Computed values

- Ba4GeBr10 in I4/m: PET-OMat-S (machine-learned potential) C11 43.38 GPa, C12 18.20 GPa, C13 14.80 GPa, C33 48.02 GPa, C44 -5.57 GPa
- Ru3Cu2Si5 in R-3m: PET-OMat-S (machine-learned potential) C11 210.7 GPa, C12 178.9 GPa, C13 153.3 GPa, C33 253.2 GPa, C44 -20.59 GPa
- Ni2AuSn in F-43m: PET-OMat-S (machine-learned potential) C11 123.6 GPa, C12 152.6 GPa, C44 40.93 GPa
- AuCu in Pm-3m: EAM (force field) C11 111.1 GPa, C12 121.7 GPa, C44 71.81 GPa
- CaHfN2O8 in P-3: MACE-MPA-0 (machine-learned potential) C11 88.03 GPa, C12 57.32 GPa, C13 47.27 GPa, C33 102.1 GPa, C44 2.39 GPa
- LuTaO4 in I4_1/amd: MACE-MPA-0+D3(BJ) (machine-learned potential) C11 251.3 GPa, C12 105.4 GPa, C13 91.44 GPa, C33 264.5 GPa, C44 -50.33 GPa
- La2ScAlO6 in P-6m2: SevenNet-0 (machine-learned potential) C11 153.4 GPa, C12 104.7 GPa, C13 50.44 GPa, C33 314.4 GPa, C44 -148.2 GPa
- HgSnBi2 in P4/mmm: PET-OMat-S (machine-learned potential) C11 21.90 GPa, C12 12.34 GPa, C13 -13.99 GPa, C33 -58.41 GPa, C44 9.62 GPa
- LuGa2Al2 in I4/mmm: SevenNet-l3i5 (machine-learned potential) C11 84.14 GPa, C12 68.59 GPa, C13 56.43 GPa, C33 94.09 GPa, C44 -0.13 GPa
- RbTaI6 in R-3m: PET-MAD-S 1.6 (machine-learned potential) (remark: doubtful: it relaxed to a cell whose proportions differ from the given one's by over 8%) C11 10.67 GPa, C12 12.17 GPa, C13 7.37 GPa, C33 24.65 GPa, C44 5.39 GPa
- H4NiNBr3 in P6_3: PET-OMat-S (machine-learned potential) C11 15.90 GPa, C12 6.52 GPa, C13 38.18 GPa, C33 -90.07 GPa, C44 -30.01 GPa
- Mg2Al6N in Fm-3m, on the lattice of Mg2Sc6N: PET-MAD-S 1.6 (machine-learned potential) C11 3.29 GPa, C12 6.12 GPa, C44 -10.79 GPa
- Ti2TaNbNi2Ge10 in I4/mmm: SevenNet-l3i5 (machine-learned potential) C11 181.7 GPa, C12 119.1 GPa, C13 81.12 GPa, C33 121.9 GPa, C44 -14.45 GPa
- FeRh2Ge in Fm-3m: SevenNet-0 (machine-learned potential) C11 146.5 GPa, C12 188.3 GPa, C44 -83.47 GPa
- BaRh2S6 in P-31m: PET-OMAD-S (machine-learned potential) C11 106.0 GPa, C12 97.43 GPa, C13 47.40 GPa, C33 117.1 GPa, C44 8.84 GPa
- Cs2Li4MoO6 in P-3m1: DFT-PBEsol (remark: doubtful: the cell is unstable against strain in DFT) C11 111.7 GPa, C12 57.72 GPa, C13 22.03 GPa, C33 129.6 GPa, C44 -40.44 GPa